* cubic BaInO3 (barium indium oxide) (Pm-3m): HSE06 computed band gap 0.00 eV
* monoclinic Rb2NaTiCl6 (rubidium sodium titanium chloride) (C2/m): HSE06 computed band gap 2.80 eV
* monoclinic Tl2NpI4Br2 (C2/m): HSE06 computed band gap 2.28 eV
* trigonal AgAlS2 (silver aluminum sulfide) (P3m1): HSE06 computed band gap 2.85 eV; vs experimental value: AgAlS2 (chalcopyrite, I-42d): band gap 3.13 eV